Computed values

According to PBEsol on HSE06 geometries, a pair made of As on the N site and Li on the Ga site in alpha-gallium(III) nitride (charge -1, spin 1/2, about C3v symmetry, nucleus: Ga with 3 N at 1.93 to 1.95 Å and 1 As at 2.30 Å, 2.3 Å from the atom with the most spin, mean of 3 alike) (remark: the isotropic part lacks core polarization) has an isotropic ⁶⁹Ga hyperfine coupling a of 8.11 MHz and an axial ⁶⁹Ga hyperfine coupling b (A∥ = a + 2b) of 6.56 MHz.